Task: estimate the hybrid DFT (HSE06) result for CdZn2S2Se (space group C222) (+0.5% biaxial strain in the (001) plane).
Answer: theoretical direct band gap 1.800 eV, energy relative to the unstrained structure 0.358 meV atom⁻¹ and mean in-plane stress σ_∥ (positive = tensile) 0.557 GPa

Task: estimate the DFT (r2SCAN) result for ZrTa2PdZn2 (space group I4mm).
Answer: density of states N(E) averaged over approximately E_F ± 0.4 eV 0.783 states/eV per atom and highest zone-center phonon frequency of the computed cell 225.2 1/cm